crystal	system	theory	remark	result
a-InGaZnO (In:Ga:Zn = 3:2:1)	In atom (bonded to 6 O; to 5 O without the defect; 3.53 Å from the defect) at interstitial H (charge -1; as a hydroxyl; nearest metals Zn at 2.3 Å, Ga at 2.5 Å, In at 2.7 Å, In at 2.7 Å and In at 2.7 Å)	LAK on r2SCAN geometries	such values missed their lab check, which had only other elements; a learned potential made the glass; it may ionize in a larger cell; metals trap two of the electrons, and in HSE06 such forms are almost never as stable as charge +1; includes a lasting rearrangement of the glass	¹¹⁵In NMR quadrupolar coupling parameter C_Q 169 MHz
gas-phase reaction AlH(CH3)Cl → AlCl + CH4	-	ωB97M-V//PBE0-D3(BJ) in PySCF	this method missed its lab check on main-group barriers; the program warned about an electronic state	Eyring activation enthalpy at 298 K (single step) 338.7 kJ mol⁻¹
amorphous InGaZnO4 of low density (5.24 g/cm³)	Ga atom (bonded to 4 O; 2.42 Å from the defect) at interstitial H (charge +1; as a hydroxyl; nearest metals Ga at 2.4 Å, Ga at 2.5 Å, Zn at 2.9 Å, Zn at 3.1 Å and Ga at 3.2 Å)	LAK on r2SCAN geometries	such values missed their lab check; a learned potential made the glass	gallium-71 quadrupolar coupling C_Q 20.1 MHz
rutile titanium dioxide	complex of interstitial H and interstitial H, charge +2, atom: O with 1 H at 0.98 Å and 3 Ti at 2.09 to 2.18 Å, 1.0 Å from the defect	PBEsol ΔSCF on r2SCAN geometries	such values missed their lab check	O 1s BE shift vs. pristine crystal 1.56 eV
parallel BN bilayer along the Ab Bc → Ab Ca sliding path	stacking listed bottom to top, anions in uppercase	rev-vdW-DF2	not checked against measurements	lattice parameter fixed to that of the isolated monolayer 2.509 angstrom; change in the vacuum-to-vacuum electric potential difference, top minus bottom -266.9 mV; switchable 2D polarization (half the absolute change in out-of-plane dipole moment per unit area) 1.181 pC/m; C$_{11}$ (2D, monolayer) 290.0 N/m; C$_{12}$ (2D, monolayer) 63.8 N/m
($\bar{1}$13) twin boundary in monoclinic HfO$_2$	-	DFT (r2SCAN)	from thin grains and few k-points, so it can be tenths of an eV off; may depend on the cell's size	highest occupied state energy referenced to the bulk valence-band maximum 0.25 eV; lowest unoccupied level relative to the bulk CBM 0.11 eV
dangling bond on a Ga atom back-bonded to two As and one O, near the interface between Al$_2$O$_3$ and In$_{0.5}$Ga$_{0.5}$As(001) terminated by cations	0.5 Å into the In0.5Ga0.5As from interface 2, the lower cation-terminated (001) face of In0.5Ga0.5As against Al2O3, total charge 0, reaction: Ga• + HCl → Ga-Cl + H	RPBE	one path at one site in one model; the dangling bond's spin starts on another atom; the released atom ends up bonded, not free; the products have a lower arrangement; not checked against measurements	E$_a$,rev 0.97 eV; reaction energy ΔE$_r$ (E$_{FS}$ − E$_{IS}$) -0.88 eV
β-phase Si$_3$N$_4$(0001) at coverages of 6.0 NH$_2$ nm⁻² and 6.0 NH nm⁻²	reaction N-SiH2I* + NH2 → N-SiH2(NH2)* + I (ligand's substitution by a radical; following N-H* + SiH2I2 → N-SiH2I* + HI; the grafted Si is bonded to one NH of the surface), calculated in a cell of 1.50 square nanometers	rev-vdW-DF2//r2SCAN+rVV10	not checked against measurements; no saddle was found	maximum rise in energy from any state to a later one on the full reaction and desorption profile 0.53 eV